DFT results

Crystal; Symmetry; System; Theory; Result
orthorhombic B5N2Sb3; Imm2; -; DFT (PBE); density of states within about 0.2 eV of the Fermi level 0.108 states/eV per atom
rutile-type tantalum(IV) oxide; -; -; PW91; density of states within about 0.2 eV of the Fermi level 0.422 states/eV per atom
WRu4Ir; Amm2; -2.4% uniaxial strain along [100]; DFT (PBEsol); "density of states within about 0.2 eV of the Fermi level 0.810 states/eV per atom; energy relative to the unstrained cell 14.44 meV/atom; uniaxial stress, positive in tension -14.00 GPa"
monoclinic AuNi3Sn4; C2/m; -; DFT (PBEsol); density of states within about 0.2 eV of the Fermi level 0.485 states/eV per atom